LiInI4O12, 2D sheet | HISS | E_vac − E_CBM 3.05 eV
monoclinic NbMo2SSe5 [Cm] | r2SCAN+D3(BJ) | cell length a 17.38 Å | unit-cell edge length b 3.346 Å | length of lattice vector c 6.595 Å | calculated density 6.437 g/cm^3 | avg. NN distance r_NN 2.494 Å | angle β between the conventional lattice vectors a and c 106.8 deg
YIr4Ga6 [I-42m], (001) surface, 9.2 Å film | MS0 | WF 4.69 eV
trigonal Ti4CuNiAl6 [P-3m1] | SevenNet-0 (machine-learned potential) | compression modulus 132 GPa
triclinic Pt4Cu3Al3 [P1], neutral V_Cu defect (next to 2 Al, 4 Cu and 5 Pt), 30-atom cell | r2SCAN | DOS within ~0.4 eV of E_F 0.383 states/eV per atom
hexagonal Sr3PdSn3Bi2 [P-62m], (10-10) face, 14.1 Å film | HSE06 | calculated band gap E_g 0.00 eV
Co17NiP9 [Cm] | r2SCAN (remark: doubtful) | cell length a 8.856 Å | unit-cell edge length b 9.840 Å | length of lattice vector c 6.651 Å
L21 HfNi2Al, (110) face, 6.4 Å film | TM | calculated band gap E_g 0.00 eV [expt.: bulk HfNi2Al (Heusler, Fm-3m): band gap = 0 eV (a metal, no gap)]
CsCl-type ScCo, (110) face, 13.0 Å film | r2SCAN+rVV10 | maximum spin magnetic moment on a single atom 1.395 μB
monoclinic VSn3S6Se2 [Cm], neutral Se_Sn defect (next to 4 S and 2 Se), 24-atom cell | CAM-B3LYP | calculated width of the largest electronic gap close to E_F 3.675 eV | calculated E_LUMO − E_HOMO 3.675 eV | net μ_spin per cell 2 μB | maximum spin magnetic moment on a single atom 1.845 μB
cubic NbMnCoGa [F-43m], neutral V_Mn defect, 32-atom cell, from the pure elements | SevenNet-l3i5 (machine-learned potential) | E_f -0.43 eV
rhombohedral BaPdGe2 [R-3m], neutral V_Pd defect, 52-atom cell | r2SCAN | average outward breathing displacement of the defect's nearest neighbours -0.139 Å | displacement d_max of the most displaced host atom 0.140 Å
monoclinic Mo3VSe7Te [Cm], 2D sheet, 2 layers | HSE06+D3(BJ) | calculated band gap E_g 0.00 eV
trigonal In3GaPAs3 [P3m1], Te_As defect (next to 3 Ga and 1 In), 1 in 12 | MS0 | calculated E_LUMO − E_HOMO 0.000 eV
MnNiSn [F-43m] | PBEsol+DMFT | largest lasting magnetic moment of any d shell in the paramagnetic regime 3.468 μB | largest instantaneous d-shell magnetic moment 3.641 μB
trigonal H2P2ZrO6 [P-3], 2D sheet, 1 layer | r2SCAN+D3(BJ) | IP 7.21 eV